formula, space group, method, result, lab value
CaCuGa2Ni, I-4m2, r²SCAN, interband ε2 (3 eV) 6.8; interband ε2 (5 eV) 6.5, -
In5Sn2Bi, Pbam, r²SCAN, interband ε2 (0.5 eV) 167; interband ε2 (0.75 eV) 104; interband ε2 (1 eV) 70; interband ε2 (1.25 eV) 52; interband ε2 (1.5 eV) 38; interband ε2 (2 eV) 26, -
AgCoO4P, P-1, r2SCAN+U, mean Bader charge (Ag) 0.70 e; mean Bader charge (Co) 1.47 e; mean Bader charge (P) 3.87 e; mean Bader charge (O) -1.51 e, -
CoHfInTi, P4mm, r²SCAN, magnetisation 0.35 T; spin polarisation at Fermi level 44 %, -
RhRu5V6, C2/m, r²SCAN, formation energy -0.32 eV per atom, -
Al10CaCu2, Fmmm, r²SCAN, plasma frequency 6.39 eV; rms Fermi velocity 9.13 ×10⁵ m/s; resistivity times mean free path 11.7 ×10⁻¹⁶ Ω m²; lowest plasma frequency 4.81 eV; highest plasma frequency 7.98 eV; resistivity times mean free path along best axis 7.95 ×10⁻¹⁶ Ω m², -
Ca3RhZn3, C2/m, r²SCAN, nearest neighbours (Rh–Zn) 2.49 Å; nearest neighbours (Zn–Zn) 2.56 Å; nearest neighbours (Ca–Rh) 3.01 Å; nearest neighbours (Ca–Zn) 3.02 Å, -
Nb2S5SeW, Cm, r2SCAN+rVV10, elastic constant (C44) 11.4 GPa; elastic constant (C55) 12.8 GPa; elastic constant (C66) 71.7 GPa; elastic constant (C15) -3.3 GPa; elastic constant (C25) 3.3 GPa; elastic constant (C35) -0.6 GPa, -
CoPt5Bi, P4/mmm, r²SCAN, mean Bader charge (Co) 0.82 e; mean Bader charge (Pt) -0.32 e; mean Bader charge (Bi) 0.78 e, -
Sb2Sc6Se3Te, C2/m, r²SCAN, permittivity at 633 nm (ε1) 2.4; permittivity at 633 nm (ε2) 7.6, -
La2Ag, I4/mcm, r²SCAN, resistivity times mean free path along worst axis 19.0 ×10⁻¹⁶ Ω m², -
nickelaustinite AsCaHNiO5, -, r2SCAN+U shifted to the HSE06 gap, refractive index at 589 nm (along a) 1.82; refractive index at 589 nm (along b) 1.81; refractive index at 589 nm (along c) 1.84, "refractive index 1.77 (nickelaustinite, at 589 nm, least principal value, natural, contains some Cu, Zn, Fe, Mg, Co)"
Ga3NbTi2, Cmmm, r²SCAN, field gradient Vzz (Ti) 3.23 ×10²¹ V/m²; field gradient's asymmetry (Ti) 0.00; quadrupole coupling size (Ti) 19.3 MHz; highest NQR line (Ti) 4.13 MHz; field gradient Vzz (Nb) 4.57 ×10²¹ V/m²; field gradient's asymmetry (Nb) 0.15, -
La3SbSe6, Cmc21, r2SCAN+rVV10 shifted to the HSE06 gap, refractive index at long wavelengths 2.89; electronic permittivity 8.38; refractive index at 589 nm 3.48; birefringence at long wavelengths 0.285; birefringence at 589 nm 0.901; onset of direct absorption at 1 per μm 1.75 eV, -
AuPoRb, Pmma, r2SCAN+rVV10, mean Bader charge (Rb) 0.79 e; mean Bader charge (Au) -0.39 e; mean Bader charge (Po) -0.39 e, -
InS4Tl2U, P2/m, HSE06, calculated band gap 0.00 eV, -